compound, functional, Y-C distance (reacting bond in the first reactant) [Å], Y-C Mayer bond order (reacting bond in the first reactant), Hirshfeld charge on the Y in the first reactant [e], H-Si distance (reacting bond in the second reactant) [Å], H-Si Mayer bond order (reacting bond in the second reactant)
gas-phase silylation YCp3 + SiH4 → Y(SiH3)Cp2 + CpH, ωB97X-D3(BJ), 2.64, 1.49, 0.56, 1.48, 0.96